First-principles data

2×1 reconstruction of Si(100) with one NH2 and one H coadsorbed on each dimer and NH2 at the same end of every dimer in a row, reaction N-H* + MoOCl4 → N-MoOCl3* + HCl, at a gas pressure of 10 Pa, in a 1.18 nm² simulation cell by transition-state theory on optB88-vdW//r2SCAN+rVV10 (remark: not checked against measurements; the adsorbed by-product has given its proton to another atom) -> Arrhenius-form activation energy for release of the gaseous product from the surface at 250 °C 1.05 eV, log10 of the desorption rate constant of the gaseous product in s⁻¹ at 250 °C 6.9
amorphous Ta2O5 with 4.7 OH per 100 Å² of surface, reaction [C4H10O3P]* + Ru(tmm)(CO)3 → [C4H10O3P]Ru(tmm)(CO)2* + CO (Ru(tmm)(CO)3 = tricarbonyl(trimethylenemethane)ruthenium) at a full inhibitor layer of butylphosphonic acid (bound by BuPO3H2 + OH* → PC4H10O3* + H2O; 4.7 per nm²), at a gas pressure of 10 Pa, in a 1.27 nm² simulation cell by transition-state theory on rev-vdW-DF2//r2SCAN+rVV10 (remark: not checked against measurements; one patch of a glass that a learned potential made; the separated products may be too high; the slab has a lower form; with estimated vibrations) -> Arrhenius-form activation energy for release of the gaseous product from the surface at 250 °C 0.09 eV, log10 of the desorption rate constant of the gaseous product in s⁻¹ at 250 °C 11.7
wurtzite CoO(0001) with 5.7 bridging OH per nm² (a model of cobalt's native oxide), carrying the product of Ru(tmm)(CO)3 → C7H5O3Ru* + H* (by C-H scission, and then H2O leaves to the gas, taking the surface's OH with it), reaction Ru(CO)3(C4H5)* + H2 → Ru(CO)2(C4H5)(H2)* + CO, at a gas pressure of 10 Pa, in a 1.40 nm² simulation cell by transition-state theory on rev-vdW-DF2//r2SCAN+rVV10 (remark: not checked against measurements; the precursor's own reaction is doubtful; this method nearly closes the oxide's gap) -> Arrhenius-form activation energy for release of the gaseous product from the surface at 250 °C 0.54 eV, log10 of the desorption rate constant of the gaseous product in s⁻¹ at 250 °C 10.8
bare TiN(100) slab, reaction C4H4N* + H2 → pyrrole + H* at a full inhibitor layer of pyrrole (bound by pyrrole → C4H4N* + ½ H2; 3.9 per nm²), at a gas pressure of 10 Pa, in a 1.78 nm² simulation cell by transition-state theory on optB88-vdW//r2SCAN+rVV10 (remark: r2SCAN+rVV10 missed its lab check on layers' densities and losses) -> Arrhenius-form activation energy for release of the gaseous product from the surface at 250 °C 0.75 eV, log10 of the desorption rate constant of the gaseous product in s⁻¹ at 250 °C 10.4
amorphous HfO2 with 6.7 OH per 100 Å² of surface, reaction O-H* + Mo(NMe2)4 → O-Mo(NMe2)3* + HNMe2 (Mo(NMe2)4 = tetrakis(dimethylamido)molybdenum), at a gas pressure of 10 Pa, in a 1.19 nm² simulation cell by transition-state theory on HSE06-D3(BJ)//r2SCAN+rVV10 (remark: not checked against measurements; one patch of a glass that a learned potential made; the path was followed in a higher electronic state) -> Arrhenius-form activation energy for release of the gaseous product from the surface at 250 °C 0.58 eV, log10 of the desorption rate constant of the gaseous product in s⁻¹ at 250 °C 12.6
Mo native oxide, modeled as a-MoO3 with 4.1 OH/nm², reaction [C2H5O]* + MoO2Cl2 → Cl* + [C2H5O]MoO2Cl at a full inhibitor layer of ethanol (bound by EtOH + OH* → C2H5O* + H2O; 3.4 per nm²), less one molecule per cell,, at a gas pressure of 10 Pa, in a 1.46 nm² simulation cell by transition-state theory on r2SCAN+rVV10 (remark: not checked against measurements; in the adsorbed product the ligand only bridges to the surface; one patch of a glass that a learned potential made; with estimated vibrations) -> Arrhenius-form activation energy for release of the gaseous product from the surface at 400 °C 1.03 eV, log10(ν_des / s⁻¹) of the gaseous product at 400 °C 19.3, log10 of the desorption rate constant of the gaseous product in s⁻¹ at 400 °C 11.6
amorphous Si3N4 with 4.3 NH2 and 4.3 NH per nm², reaction [C8H17O3P]H* + Hf(NMe2)4 → [C8H17O3P]Hf(NMe2)3* + HNMe2 (Hf(NMe2)4 = tetrakis(dimethylamido)hafnium) at a full inhibitor layer of octylphosphonic acid (bound by OctPO3H2 + NH2* → PC8H18O3* + NH3; 4.3 per nm²), less one molecule per cell,, 1.16 nm² cell, gas at 10 Pa by transition-state theory on optB88-vdW//r2SCAN+rVV10 (remark: not checked against measurements; its edge-sharing tetrahedra may be unusually reactive; one patch of a glass that a learned potential made; the reference layer relaxed to a lower form; the slab has a lower form; with estimated vibrations) -> Arrhenius-form activation energy for release of the gaseous product from the surface at 250 °C 0.64 eV, log10 of the desorption rate constant of the gaseous product in s⁻¹ at 250 °C 12.0
amorphous Al2O3 with 7.2 OH per 100 Å² of surface, reaction O-H* + MoO2Cl2 → O-MoO2Cl* + HCl at a full inhibitor layer of butylsilane (bound by SiH3(nBu) + H* → SiC4H11* + H2; 2.7 per nm²), less one molecule per cell,, at a gas pressure of 10 Pa, in a 1.11 nm² simulation cell by transition-state theory on optB88-vdW//r2SCAN+rVV10 (remark: not checked against measurements; one patch of a glass that a learned potential made; the separated products may be too high; the slab has a lower form; with estimated vibrations) -> Arrhenius-form activation energy for release of the gaseous product from the surface at 400 °C 0.41 eV, log10 of the desorption rate constant of the gaseous product in s⁻¹ at 400 °C 12.9